Ag2CuAuF6 [P-1] / DFT-r2SCAN / conduction-band effective mass along the [101] axis 2.2 m_0 / m_e* at 9° from [10−1] 5.5 m_0 / effective mass of electrons (7° from the normal to the a–c plane) 27 m_0
CsNaRuBr6 [C2, no. 5] / r2SCAN+rVV10 / m_e* along a 16 m_0
Ba2SrAl2As4 [C2/m, no. 12] / r2SCAN+rVV10 / electron effective mass m_e* along the b direction 0.15 m_0 / m_e* at 4° from c 0.60 m_0 / electron effective mass at 4° from the normal to the bc plane 1.3 m_0
Ba2CaF8 [Cm, no. 8] / DFT-r2SCAN / m_e* at 11° from [10−1] 3.6 m_0 / m_e* at 19° from [101] 37 m_0
K3Na2TlBr6 [C2/m, no. 12] / r2SCAN+rVV10 / electron effective mass m_e* along the b direction 0.49 m_0 / electron effective mass m_e* at 28° from the (001) normal 0.99 m_0 / m_e* at 6° from [10−1] 3.0 m_0
C10H9BrN4OS [P-1] / r2SCAN+rVV10 / electron effective mass at 26° from the normal to the bc plane 4.3 m_0 / m_e* at 7° from [11−1] 14 m_0
SiAsS [P-1, no. 2] / r2SCAN+rVV10 / m_e* at 16° from a 0.37 m_0 / effective electron mass along a direction 15° from [010] 0.66 m_0 / electron effective mass m_e* at 3° from the (001) normal 2.1 m_0
BiReO4(OH)2 [P1, no. 1] / DFT-r2SCAN / m_e* at 14° from [011] 0.73 m_0 / m_e* at 21° from [01−1] 3.9 m_0 / m_e* at 21° from a 4.6 m_0
C7H8O [P21, no. 4] / r2SCAN+rVV10 / electron effective mass m_e* along the b direction 0.90 m_0 / electron effective mass m_e* at 5° from the (001) normal 2.4 m_0 / m_e* at 5° from a 25 m_0
C6H4N2Se [P21/c, no. 14] / r2SCAN+rVV10 / electron effective mass m_e* along the b direction 1.7 m_0 / m_e* at 3° from c 5.4 m_0 / electron effective mass at 3° from the normal to the bc plane 19 m_0
bismuth magnesium titanate [P21/c, no. 14] / DFT-r2SCAN / m_e* at 4° from c 0.66 m_0 / electron effective mass m_e* along the b direction 0.98 m_0 / electron effective mass at 4° from the normal to the bc plane 1.5 m_0
CeFeBr6 [P-31m, no. 162] / r2SCAN+U+rVV10 / electron effective mass along the c axis 40 m_0
La3NiFeS7 [P63, no. 173] / DFT-r2SCAN / in-plane (ab) electron effective mass 27 m_0 / electron effective mass along the c axis 6.5 m_0
Rb2CaYbSb2 [P-4m2, no. 115] / r2SCAN+rVV10 / in-plane (ab) electron effective mass 0.96 m_0 / electron effective mass along the c axis 0.43 m_0
Gd2V2O7 [C2, no. 5] / r2SCAN+U / m_e* at 24° from [101] 4.0 m_0 / electron effective mass m_e* along the b direction 5.5 m_0 / m_e* at 7° from [10−1] 6.2 m_0
Ba(C2H2O4)(C2O4)·2H2O [C2/c, no. 15] / r2SCAN+rVV10 / electron effective mass m_e* along the b direction 4.3 m_0